- brookite TiO2 [Pbca], (010) surface, 4.6 Å film: r2SCAN (remark: doubtful: it includes the strain energy of another functional's geometry) surface energy σ 1.0 J/m^2; vs experiment: TiO2 (brookite, Pbca): mean surface energy = 1 J/m² (calorimetry)
- rhombohedral Bi [R-3m], (11-20) surface, 9.2 Å film: PBE surface energy σ 0.3 J/m^2; vs experiment: Bi (phase not stated): mean surface energy = 0.501 J/m² (509 to 518 K)
- Al2B2As3Sb [Cm], (010) surface, 9.3 Å film: PBEsol surface energy σ 0.6 J/m^2
- γ-gallium selenide [R3m, no. 160], two-dimensional crystal, 1-layer slab: r²SCAN+D4 CBM effective mass 0.17 mₑ